{"compound": "a 4-layer stack of BN in Ab Ca Bc Cb stacking", "system": "sites lettered from the bottom, anions in capitals", "method": "r2SCAN+rVV10", "perpendicular separation of neighbouring atomic planes across the gap between layers 1 and 2 from the bottom [Å]": 3.278, "perpendicular separation of neighbouring atomic planes across the gap between layers 2 and 3 from the bottom [Å]": 3.264, "perpendicular separation of neighbouring atomic planes across the gap between layers 3 and 4 from the bottom [Å]": 3.286}